Simulation summary

With r2SCAN+U, we obtain for NiPt(BO3)2 (R-3) a number of 3d electrons per nickel atom in filled states of 8.2, a VBM-referenced center of mass of the occupied Ni 3d partial DOS of -2.77 eV, a number of 5d electrons per platinum atom in filled states of 7.7, a VBM-referenced center of mass of the occupied Pt 5d partial DOS of -3.52 eV, a number of 2p electrons per boron atom in filled states of 1.0 and a VBM-referenced center of mass of the occupied B 2p partial DOS of -5.58 eV. Calculations on C3H3BrN2 (P2_1/c) with r2SCAN+rVV10 yield a number of 2p electrons per carbon atom in filled states of 2.6, a VBM-referenced center of mass of the occupied C 2p partial DOS of -5.07 eV, a number of 1s electrons per hydrogen atom in filled states of 0.6, a VBM-referenced center of mass of the occupied H 1s partial DOS of -7.24 eV, a number of 2p electrons per nitrogen atom in filled states of 3.6 and a VBM-referenced center of mass of the occupied N 2p partial DOS of -4.90 eV. With r2SCAN meta-GGA, we obtain for Ir3Zn2Ga (Cmmm) a number of 5d electrons per iridium atom in filled states of 8.3, a centre of gravity of the occupied Ir 5d states with respect to the Fermi energy of -2.51 eV, a number of 3d electrons per zinc atom in filled states of 9.9, a centre of gravity of the occupied Zn 3d states with respect to the Fermi energy of -6.94 eV, a number of 4s electrons per gallium atom in filled states of 1.1 and a centre of gravity of the occupied Ga 4s states with respect to the Fermi energy of -7.82 eV. With r2SCAN+rVV10, we obtain for Cs2CdPdCl6 (I4/mmm) a number of 5p electrons per cesium atom in filled states of 6.0, a VBM-referenced center of mass of the occupied Cs 5p partial DOS of -7.16 eV, a number of 4d electrons per cadmium atom in filled states of 10, a VBM-referenced center of mass of the occupied Cd 4d partial DOS of -8.18 eV, a number of 4d electrons per palladium atom in filled states of 8.8 and a VBM-referenced center of mass of the occupied Pd 4d partial DOS of -1.97 eV. With r2SCAN+rVV10, we obtain for CsBaInCl6 (P-31c) a number of 5p electrons per cesium atom in filled states of 6.0, a VBM-referenced center of mass of the occupied Cs 5p partial DOS of -5.58 eV, a number of 5p electrons per barium atom in filled states of 6.0, a VBM-referenced center of mass of the occupied Ba 5p partial DOS of -10.32 eV, a number of 5s electrons per indium atom in filled states of 0.8 and a VBM-referenced center of mass of the occupied In 5s partial DOS of -5.57 eV. Calculations on La3CoWO6S3 (P6_3/m) with r2SCAN meta-GGA yield a number of 5d electrons per lanthanum atom in filled states of 1.2, a VBM-referenced center of mass of the occupied La 5d partial DOS of -3.80 eV, a number of 4f electrons per lanthanum atom in filled states of 0.2, a VBM-referenced center of mass of the occupied La 4f partial DOS of -2.78 eV, a number of 3d electrons per cobalt atom in filled states of 7.6 and a VBM-referenced center of mass of the occupied Co 3d partial DOS of -1.54 eV. Calculations on Ra3PbO4 (C2/m) with r2SCAN meta-GGA yield a number of 6s electrons per lead atom in filled states of 1.7, a VBM-referenced center of mass of the occupied Pb 6s partial DOS of -6.46 eV, a number of 6p electrons per lead atom in filled states of 1.4, a VBM-referenced center of mass of the occupied Pb 6p partial DOS of -2.40 eV, a number of 2p electrons per oxygen atom in filled states of 5.3 and a VBM-referenced center of mass of the occupied O 2p partial DOS of -1.67 eV. With r2SCAN meta-GGA, we obtain for Lu(BH4)3 (Fm-3c) a number of 1s electrons per hydrogen atom in filled states of 0.9 and a VBM-referenced center of mass of the occupied H 1s partial DOS of -2.69 eV. Calculations on Sr2Ir3PtSb4 (P-4m2) with r2SCAN meta-GGA yield a number of 5p electrons per antimony atom in filled states of 3.5 and a centre of gravity of the occupied Sb 5p states with respect to the Fermi energy of -4.08 eV. Calculations on Sr3Cd8Ge4 (I4/mmm) with r2SCAN meta-GGA yield a number of 4d electrons per cadmium atom in filled states of 10, a centre of gravity of the occupied Cd 4d states with respect to the Fermi energy of -9.30 eV, a number of 4s electrons per germanium atom in filled states of 1.7, a centre of gravity of the occupied Ge 4s states with respect to the Fermi energy of -8.58 eV, a number of 4p electrons per germanium atom in filled states of 4.0 and a centre of gravity of the occupied Ge 4p states with respect to the Fermi energy of -2.52 eV. Calculations on HgTeI (C2/m) with r2SCAN+rVV10 yield a number of 5d electrons per mercury atom in filled states of 10, a VBM-referenced center of mass of the occupied Hg 5d partial DOS of -6.81 eV, a number of 5s electrons per tellurium atom in filled states of 1.9, a VBM-referenced center of mass of the occupied Te 5s partial DOS of -11.18 eV, a number of 5p electrons per tellurium atom in filled states of 4.3 and a VBM-referenced center of mass of the occupied Te 5p partial DOS of -2.58 eV. Calculations on KAuO2 (Cmcm) with r2SCAN meta-GGA yield a number of 3p electrons per potassium atom in filled states of 6.0, a VBM-referenced center of mass of the occupied K 3p partial DOS of -12.53 eV, a number of 5d electrons per gold atom in filled states of 8.7, a VBM-referenced center of mass of the occupied Au 5d partial DOS of -4.12 eV, a number of 2p electrons per oxygen atom in filled states of 5.0 and a VBM-referenced center of mass of the occupied O 2p partial DOS of -2.89 eV. With r2SCAN meta-GGA, we obtain for BaLaAuSi3 (Fmmm) a number of 5p electrons per barium atom in filled states of 6.0, a centre of gravity of the occupied Ba 5p states with respect to the Fermi energy of -13.53 eV, a number of 5d electrons per lanthanum atom in filled states of 2.2, a centre of gravity of the occupied La 5d states with respect to the Fermi energy of -2.29 eV, a number of 4f electrons per lanthanum atom in filled states of 0.1 and a centre of gravity of the occupied La 4f states with respect to the Fermi energy of -1.92 eV. With r2SCAN+rVV10, we obtain for CsCaIBr2 (I4/mcm) a number of 5p electrons per cesium atom in filled states of 6.0, a VBM-referenced center of mass of the occupied Cs 5p partial DOS of -6.63 eV, a number of 5p electrons per iodine atom in filled states of 5.7, a VBM-referenced center of mass of the occupied I 5p partial DOS of -0.77 eV, a number of 4p electrons per bromine atom in filled states of 5.8 and a VBM-referenced center of mass of the occupied Br 4p partial DOS of -1.14 eV. With r2SCAN meta-GGA, we obtain for Sr4ZrTi3O12 (P4/mmm) a number of 4d electrons per zirconium atom in filled states of 1.8, a VBM-referenced center of mass of the occupied Zr 4d partial DOS of -3.33 eV, a number of 3d electrons per titanium atom in filled states of 2.0, a VBM-referenced center of mass of the occupied Ti 3d partial DOS of -3.27 eV, a number of 2p electrons per oxygen atom in filled states of 5.1 and a VBM-referenced center of mass of the occupied O 2p partial DOS of -2.18 eV. Calculations on Ba5Bi3O (I4/mcm) with r2SCAN+rVV10 yield a number of 5p electrons per barium atom in filled states of 5.9, a VBM-referenced center of mass of the occupied Ba 5p partial DOS of -13.60 eV, a number of 6s electrons per bismuth atom in filled states of 1.8, a VBM-referenced center of mass of the occupied Bi 6s partial DOS of -9.79 eV, a number of 6p electrons per bismuth atom in filled states of 4.6 and a VBM-referenced center of mass of the occupied Bi 6p partial DOS of -1.24 eV. Calculations on La2Rh4BiAs3 (P-4m2) with r2SCAN meta-GGA yield a number of 6s electrons per bismuth atom in filled states of 1.7, a centre of gravity of the occupied Bi 6s states with respect to the Fermi energy of -11.49 eV, a number of 6p electrons per bismuth atom in filled states of 3.0, a centre of gravity of the occupied Bi 6p states with respect to the Fermi energy of -4.05 eV, a number of 4s electrons per arsenic atom in filled states of 1.6 and a centre of gravity of the occupied As 4s states with respect to the Fermi energy of -11.75 eV. With r2SCAN meta-GGA, we obtain for Ti2WSi6 (C222) a number of 3d electrons per titanium atom in filled states of 3.2, a centre of gravity of the occupied Ti 3d states with respect to the Fermi energy of -2.14 eV, a number of 5d electrons per tungsten atom in filled states of 5.4, a centre of gravity of the occupied W 5d states with respect to the Fermi energy of -3.20 eV, a number of 3p electrons per silicon atom in filled states of 2.8 and a centre of gravity of the occupied Si 3p states with respect to the Fermi energy of -4.48 eV. With r2SCAN meta-GGA, we obtain for ZrNiP (P-6m2) a number of 4d electrons per zirconium atom in filled states of 3.2, a centre of gravity of the occupied Zr 4d states with respect to the Fermi energy of -2.74 eV, a number of 3d electrons per nickel atom in filled states of 8.8, a centre of gravity of the occupied Ni 3d states with respect to the Fermi energy of -2.55 eV, a number of 3p electrons per phosphorus atom in filled states of 3.9 and a centre of gravity of the occupied P 3p states with respect to the Fermi energy of -4.68 eV. Calculations on NdAu2In4 (Pnma) with r2SCAN meta-GGA yield a number of 5d electrons per neodymium atom in filled states of 2.3, a centre of gravity of the occupied Nd 5d states with respect to the Fermi energy of -2.49 eV, a number of 5d electrons per gold atom in filled states of 9.5, a centre of gravity of the occupied Au 5d states with respect to the Fermi energy of -5.33 eV, a number of 5s electrons per indium atom in filled states of 1.2 and a centre of gravity of the occupied In 5s states with respect to the Fermi energy of -5.85 eV. With r2SCAN+rVV10, we obtain for RbCuUSe3 (Cmcm) a number of 4p electrons per rubidium atom in filled states of 6.0, a VBM-referenced center of mass of the occupied Rb 4p partial DOS of -11.23 eV, a number of 3d electrons per copper atom in filled states of 9.7, a VBM-referenced center of mass of the occupied Cu 3d partial DOS of -2.32 eV, a number of 6d electrons per uranium atom in filled states of 2.5 and a number of 5f electrons per uranium atom in filled states of 2.9. With r2SCAN meta-GGA, we obtain for BaZn2P2 (P-3m1) a number of 5p electrons per barium atom in filled states of 6.0, a VBM-referenced center of mass of the occupied Ba 5p partial DOS of -13.40 eV, a number of 3d electrons per zinc atom in filled states of 10, a VBM-referenced center of mass of the occupied Zn 3d partial DOS of -7.08 eV, a number of 3p electrons per phosphorus atom in filled states of 4.8 and a VBM-referenced center of mass of the occupied P 3p partial DOS of -2.48 eV. With r2SCAN+rVV10, we obtain for Sr2Ag4InBi3 (P-4m2) a number of 4d electrons per silver atom in filled states of 9.8, a centre of gravity of the occupied Ag 4d states with respect to the Fermi energy of -5.01 eV, a number of 5s electrons per indium atom in filled states of 1.5, a centre of gravity of the occupied In 5s states with respect to the Fermi energy of -5.28 eV, a number of 5p electrons per indium atom in filled states of 2.4 and a centre of gravity of the occupied In 5p states with respect to the Fermi energy of -2.56 eV. Calculations on Sc3Ag2 (P4/mmm) with r2SCAN meta-GGA yield a number of 3d electrons per scandium atom in filled states of 1.8, a centre of gravity of the occupied Sc 3d states with respect to the Fermi energy of -1.33 eV, a number of 4d electrons per silver atom in filled states of 9.7 and a centre of gravity of the occupied Ag 4d states with respect to the Fermi energy of -5.35 eV.